Calculated properties

ordered PbS$_{0.25}$Te$_{0.75}$ [C2/m, #12], +0.75% uniaxial strain along [010] by GFN1-xTB (tight binding) → volume 28 A^3/atom
delafossite ScCuO2 [R-3m], -0.8% uniaxial strain along [1-100] by r2SCAN meta-GGA → E$_{strained}$ − E$_{unstrained}$ 0.476 meV per atom, tension-positive uniaxial stress -1.500 GPa
BaCaHf$_{2}$O$_{6}$ [Imm2, #44], on the lattice of SrCaHf2O6 by r2SCAN+D3(BJ)-ATM → direction-averaged optical dielectric constant 4.241, long-wavelength refractive index n$_{∞}$ averaged over polarisation directions 2.059
CaAg$_{3}$Ga$_{2}$ [Cmmm, #65], +2% biaxial strain in the (001) plane by HSE06 hybrid DFT → volume 21 A^3/atom